Calculated properties

single Ar atom inserted into amorphous Ta2N, average over simulation cells by r2SCAN (remark: not checked against measurements; the glass itself settled at a site, which makes this unsure; a most stable site has a host atom moved to another place, and a lower one may have been missed; a site's energy may be too low, if the glass itself settled; a learned potential made the glass) => zero-point correction to the solution energy at the most stable site (from Ar gas) 0.04 eV